Calculated properties

underdense amorphous InGaZnO4 of density 5.53 g/cm³, O atom (bonded to 1 In, 1 Ga and 1 Zn; 2.89 Å from the defect) at interstitial H (charge -1; as a hydroxyl; nearest metals Ga at 2.4 Å, Ga at 2.5 Å, Zn at 2.5 Å, Zn at 2.7 Å and In at 2.9 Å) / r2SCAN (remark: not checked against measurements; a learned potential made the glass; metals trap two of the electrons, and in HSE06 such forms are almost never as stable as charge +1; includes a lasting rearrangement of the glass; without the cell's charged background, about 0.2 eV higher per unit of positive charge; with the core hole its sign may differ) / initial-state oxygen 1s core-electron binding energy minus its mean value in the film without defects: -0.72 eV / initial-state O 1s core-level shift (CLS) from the same atom's binding energy in the pristine structure: 0.08 eV
a-InGaZnO (In:Ga:Zn = 2:2:1), O atom (bonded to 1 In, 2 Ga and 1 Zn; 3.88 Å from the defect) at interstitial H (charge -1; as H on metal; nearest metals In at 1.8 Å, In at 1.9 Å, Ga at 2.7 Å, Ga at 3.2 Å and In at 3.4 Å) / r2SCAN (remark: not checked against measurements; a learned potential made the glass; usually not the lowest form at this charge; without the cell's charged background, about 0.2 eV higher per unit of positive charge; with the core hole its sign may differ) / initial-state oxygen 1s core-electron binding energy minus its mean value in the film without defects: 0.14 eV / initial-state O 1s core-level shift (CLS) from the same atom's binding energy in the pristine structure: -0.01 eV
amorphous In-Ga-Zn oxide (In:Ga:Zn = 1:3:2), O atom (bonded to 2 Ga and 2 Zn; 3.18 Å from the defect) at interstitial H (charge -1; as H on metal; nearest metals Zn at 1.6 Å, Ga at 1.8 Å, Zn at 2.8 Å, Zn at 2.9 Å and Ga at 2.9 Å) / r2SCAN (remark: not checked against measurements; a learned potential made the glass; usually not the lowest form at this charge; without the cell's charged background, about 0.2 eV higher per unit of positive charge; with the core hole its sign may differ) / initial-state oxygen 1s core-electron binding energy minus its mean value in the film without defects: 0.15 eV / initial-state O 1s core-level shift (CLS) from the same atom's binding energy in the pristine structure: 0.10 eV
a-InGaZnO (In:Ga:Zn = 3:1:1), O atom (bonded to 2 In, 1 Ga and 1 Zn; 3.51 Å from the defect) at an O vacancy holding one H (charge -1; as H on metal; the missing O was bonded to 3 In; nearest metals In at 1.8 Å, In at 2.0 Å, In at 2.5 Å, Zn at 2.6 Å and In at 3.6 Å) / r2SCAN (remark: not checked against measurements; a learned potential made the glass; metals trap two of the electrons, and in HSE06 such forms are almost never as stable as charge +1; without the cell's charged background, about 0.2 eV higher per unit of positive charge; with the core hole its sign may differ) / initial-state oxygen 1s core-electron binding energy minus its mean value in the film without defects: -0.20 eV / initial-state O 1s core-level shift (CLS) from the same atom's binding energy in the pristine structure: -0.14 eV
Ga2O3 in the amorphous phase, O atom (bonded to 3 Ga; 3.49 Å from the defect) at interstitial H (charge -1; as a hydroxyl; nearest metals Ga at 2.2 Å, Ga at 2.7 Å, Ga at 3.0 Å, Ga at 3.2 Å and Ga at 3.3 Å) / r2SCAN (remark: not checked against measurements; a learned potential made the glass; metals trap two of the electrons, and in HSE06 such forms are almost never as stable as charge +1; includes a lasting rearrangement of the glass; without the cell's charged background, about 0.2 eV higher per unit of positive charge; with the core hole its sign may differ) / initial-state oxygen 1s core-electron binding energy minus its mean value in the film without defects: 0.28 eV / initial-state O 1s core-level shift (CLS) from the same atom's binding energy in the pristine structure: 0.18 eV
a-InGaZnO (In:Ga:Zn = 4:2:3), O atom (bonded to 1 In, 2 Ga and 1 Zn; to 1 In, 1 Ga and 1 Zn without the defect; 2.51 Å from the defect) at interstitial H (charge -1; as a hydroxyl; nearest metals Zn at 2.5 Å, In at 2.7 Å, In at 2.7 Å, In at 2.9 Å and Ga at 3.1 Å) / r2SCAN (remark: not checked against measurements; a learned potential made the glass; it may ionize in a larger cell; metals trap two of the electrons, and in HSE06 such forms are almost never as stable as charge +1; without the cell's charged background, about 0.2 eV higher per unit of positive charge; with the core hole its sign may differ) / initial-state oxygen 1s core-electron binding energy minus its mean value in the film without defects: 0.19 eV / initial-state O 1s core-level shift (CLS) from the same atom's binding energy in the pristine structure: 0.15 eV
a-InGaZnO (In:Ga:Zn = 5:1:3), O atom (neighbours Zn at 1.91 Å (which has 4 O), Zn at 2.00 Å (4 O), Zn at 2.03 Å (5 O), In at 2.12 Å (5 O)), defect-free, melt-quenched sample 1 / r2SCAN (remark: not checked against measurements; a learned potential made the glass) / initial-state oxygen 1s core-electron binding energy minus its mean value in the film without defects: -0.02 eV
amorphous In-Ga-Zn oxide (In:Ga:Zn = 1:3:6), O atom (bonded to 4 Zn; 3.30 Å from the defect) at an O vacancy holding one H (charge -1; as H on metal; the missing O was bonded to 1 Ga and 3 Zn; nearest metals Ga at 1.8 Å, Zn at 1.9 Å, Zn at 2.2 Å, Zn at 2.6 Å and Zn at 3.3 Å) / r2SCAN (remark: not checked against measurements; a learned potential made the glass; metals trap two of the electrons, and in HSE06 such forms are almost never as stable as charge +1; without the cell's charged background, about 0.2 eV higher per unit of positive charge; with the core hole its sign may differ) / initial-state oxygen 1s core-electron binding energy minus its mean value in the film without defects: 0.28 eV / initial-state O 1s core-level shift (CLS) from the same atom's binding energy in the pristine structure: 0.11 eV
indium gallium oxide (amorphous, 1 In per 5 Ga), O atom (bonded to 4 Ga; 3.84 Å from the defect) at interstitial H (charge +1; as a hydroxyl; nearest metals Ga at 2.4 Å, Ga at 2.5 Å, In at 2.7 Å, Ga at 2.8 Å and Ga at 3.0 Å) / r2SCAN (remark: not checked against measurements; a learned potential made the glass; without the cell's charged background, about 0.2 eV higher per unit of positive charge; with the core hole its sign may differ) / initial-state oxygen 1s core-electron binding energy minus its mean value in the film without defects: 0.25 eV / initial-state O 1s core-level shift (CLS) from the same atom's binding energy in the pristine structure: 0.14 eV
indium zinc oxide (amorphous, 2 In per 1 Zn), O atom (bonded to 2 In and 2 Zn; 3.73 Å from the defect) at interstitial H (charge +1; as a hydroxyl; nearest metals Zn at 2.3 Å, In at 2.6 Å, In at 2.6 Å, Zn at 2.6 Å and In at 2.9 Å) / r2SCAN (remark: not checked against measurements; a learned potential made the glass; without the cell's charged background, about 0.2 eV higher per unit of positive charge; with the core hole its sign may differ) / initial-state oxygen 1s core-electron binding energy minus its mean value in the film without defects: -0.18 eV / initial-state O 1s core-level shift (CLS) from the same atom's binding energy in the pristine structure: -0.06 eV
indium zinc oxide (amorphous, 1 In per 1 Zn), O atom (bonded to 3 In and 1 Zn; 3.42 Å from the defect) at an O vacancy holding one H (charge -1; as H on metal; the missing O was bonded to 3 In and 1 Zn; nearest metals In at 1.7 Å, In at 2.3 Å, In at 2.5 Å, In at 2.5 Å and Zn at 3.5 Å) / r2SCAN (remark: not checked against measurements; a learned potential made the glass; it may ionize in a larger cell; metals trap two of the electrons, and in HSE06 such forms are almost never as stable as charge +1; without the cell's charged background, about 0.2 eV higher per unit of positive charge; with the core hole its sign may differ) / initial-state oxygen 1s core-electron binding energy minus its mean value in the film without defects: 0.29 eV / initial-state O 1s core-level shift (CLS) from the same atom's binding energy in the pristine structure: 0.07 eV
amorphous In-Ga oxide (In:Ga = 2:1), O atom (bonded to 1 In and 3 Ga; 3.07 Å from the defect) at interstitial H (charge +1; as a hydroxyl; nearest metals Ga at 2.5 Å, Ga at 2.6 Å, Ga at 2.6 Å, In at 2.8 Å and In at 2.9 Å) / r2SCAN (remark: not checked against measurements; a learned potential made the glass; without the cell's charged background, about 0.2 eV higher per unit of positive charge; with the core hole its sign may differ) / initial-state oxygen 1s core-electron binding energy minus its mean value in the film without defects: -0.06 eV / initial-state O 1s core-level shift (CLS) from the same atom's binding energy in the pristine structure: 0.08 eV